{"compound": "Ni3AuSb8", "space_group": "R-3", "system": "neutral Sb-on-Au antisite, 48-atom cell", "method": "HSEsol", "average DOS within approximately ±0.4 eV of the Fermi level [states/eV per atom]": 0.332}
{"compound": "Ca2Sc2AlSe6", "space_group": "C2/m", "method": "AM05", "average DOS within approximately ±0.4 eV of the Fermi level [states/eV per atom]": 0.355}
{"compound": "trigonal ordered Ga1.5Al1.5N2P", "space_group": "P3m1", "method": "SG4", "average DOS within approximately ±0.4 eV of the Fermi level [states/eV per atom]": 0.068}
{"compound": "tetragonal Mg6In2N", "space_group": "P4/mmm", "method": "DFT-HSE06", "average DOS within approximately ±0.4 eV of the Fermi level [states/eV per atom]": 0.269}
{"compound": "tetragonal Ti3CrPt12", "space_group": "P4/mmm", "method": "DFT-PBEsol", "average DOS within approximately ±0.4 eV of the Fermi level [states/eV per atom]": 0.628, "spin polarisation near the Fermi level [%]": 36.42, "maximum local spin moment [μ_B]": 3.122}
{"compound": "tetragonal Ti5Mn4Co", "space_group": "P4/mmm", "system": "neutral Co vacancy (VCo), supercell of 40 atoms", "method": "DFT-PBEsol", "remark": "doubtful: two programs disagree under PBEsol", "average DOS within approximately ±0.4 eV of the Fermi level [states/eV per atom]": 1.072, "net spin magnetisation per cell [μ_B]": 7.164, "maximum local spin moment [μ_B]": 0.945}
{"compound": "hexagonal ScTiPt", "space_group": "P-62m", "method": "DFT-r2SCAN", "average DOS within approximately ±0.4 eV of the Fermi level [states/eV per atom]": 0.791}
{"compound": "orthorhombic Pd5Cu2Sb", "space_group": "Fmmm", "system": "Sb-site Pb (PbSb), site fraction 1/4", "method": "DFT-HSE06", "average DOS within approximately ±0.4 eV of the Fermi level [states/eV per atom]": 0.293}
{"compound": "orthorhombic Fe13Ga3", "space_group": "Amm2", "system": "Ga-site Cd (CdGa) (next to 12 Fe and 2 Ga), site fraction 1/6", "method": "DFT-PBEsol", "average DOS within approximately ±0.4 eV of the Fermi level [states/eV per atom]": 0.870, "spin polarisation near the Fermi level [%]": -17.51, "net spin magnetisation per cell [μ_B]": 57.41, "maximum local spin moment [μ_B]": 2.449}
{"compound": "CuSbSnS4", "space_group": "Imma", "method": "HSE12s+SOC", "remark": "doubtful: the average over energy may be far from the value at the Fermi level itself, and can even change the other way", "average DOS within approximately ±0.4 eV of the Fermi level [states/eV per atom]": 0.113}
{"compound": "Ti2PdSi2", "space_group": "C2/m", "system": "As substituting for Si (next to 3 Pd, 1 Si and 5 Ti), 1 in 12", "method": "DFT (LDA)", "average DOS within approximately ±0.4 eV of the Fermi level [states/eV per atom]": 0.632}
{"compound": "monoclinic TiSe2 (titanium(IV) selenide)", "space_group": "C2/m", "system": "Ti-site In (InTi), site fraction 1/12", "method": "rVV10", "average DOS within approximately ±0.4 eV of the Fermi level [states/eV per atom]": 0.294}
{"compound": "Ag3Cu2Al2", "space_group": "R3m", "system": "Ni substituting for Cu (next to 6 Ag and 6 Cu), 1 in 8", "method": "DFT-r2SCAN", "average DOS within approximately ±0.4 eV of the Fermi level [states/eV per atom]": 0.313}
{"compound": "B11 TiAu", "system": "Ti-site Pd (PdTi), site fraction 1/16", "method": "r²SCAN+SOC", "average DOS within approximately ±0.4 eV of the Fermi level [states/eV per atom]": 0.651}
{"compound": "monoclinic Y4Co4Ga", "space_group": "C2/m", "method": "optPBE-vdW", "average DOS within approximately ±0.4 eV of the Fermi level [states/eV per atom]": 1.023}
{"compound": "monoclinic YAl2In3Te6", "space_group": "C2/m", "method": "DFT (LDA)", "average DOS within approximately ±0.4 eV of the Fermi level [states/eV per atom]": 0.299}
{"compound": "Y3CoTe", "space_group": "P21/m", "method": "DFT-r2SCAN", "average DOS within approximately ±0.4 eV of the Fermi level [states/eV per atom]": 0.824}
{"compound": "CrCuAl2", "space_group": "P4/mmm", "method": "DFT (LDA)", "average DOS within approximately ±0.4 eV of the Fermi level [states/eV per atom]": 0.552, "spin polarisation near the Fermi level [%]": 9.71, "maximum local spin moment [μ_B]": 2.104}
{"compound": "trigonal PdAu2Cu4Sn5", "space_group": "P3m1", "system": "Cu-site Ni (NiCu) (site 1 of 4), site fraction 1/12", "method": "DFT-PBEsol", "average DOS within approximately ±0.4 eV of the Fermi level [states/eV per atom]": 0.415}
{"compound": "Ni5As", "space_group": "C2/m", "system": "Sb substituting for As, 1 in 6", "method": "r²SCAN+rVV10", "average DOS within approximately ±0.4 eV of the Fermi level [states/eV per atom]": 1.251}
{"compound": "V5W11", "space_group": "P4/mmm", "system": "neutral W vacancy (site 1 of 4), 32-atom cell", "method": "DFT-HSE06", "average DOS within approximately ±0.4 eV of the Fermi level [states/eV per atom]": 0.518}
{"compound": "fluorite-type PtIn2", "system": "In-site Li (LiIn), site fraction 1/16", "method": "TM", "average DOS within approximately ±0.4 eV of the Fermi level [states/eV per atom]": 0.387}
{"compound": "tetragonal Nb6WRh", "space_group": "I4/mmm", "system": "neutral Rh-on-Nb antisite (RhNb) (8-fold site), supercell of 32 atoms", "method": "BEEF-vdW", "average DOS within approximately ±0.4 eV of the Fermi level [states/eV per atom]": 0.845}
{"compound": "orthorhombic Ni5Al", "space_group": "Pmmn", "method": "DFT (LDA)", "average DOS within approximately ±0.4 eV of the Fermi level [states/eV per atom]": 1.421, "spin polarisation near the Fermi level [%]": -17.33, "maximum local spin moment [μ_B]": 0.194}